First-principles data

scalar-relativistic r2SCAN run on isolated neutral Ba–Hg atom pair, lowest state found, referenced to the free atoms (remark: not checked against measurements) finished: interaction energy (2.6 Å apart) = 0.977 eV, interaction energy (2.8 Å apart) = 0.402 eV, interaction energy (3 Å apart) = 0.140 eV, interaction energy (3.25 Å apart) = 0.014 eV, interaction energy (3.5 Å apart) = -0.102 eV